formula  space group  case  theory  result
C8H7IO2Ru  P-1  -  r²SCAN+rVV10  calculated minimum direct band gap 2.558 eV
Ni7PdPtRu3  Fmmm  -  r2SCAN meta-GGA  average volume per atom 12.0 Å3/atom
Cu5NiMo  Cm  -  PET-OMat-S (machine-learned potential)  K_0 168 GPa
Sr2Ca2MgCdP4  Cm  -1% uniaxial strain along [100]  PBEsol+D3  calculated minimum direct band gap 1.347 eV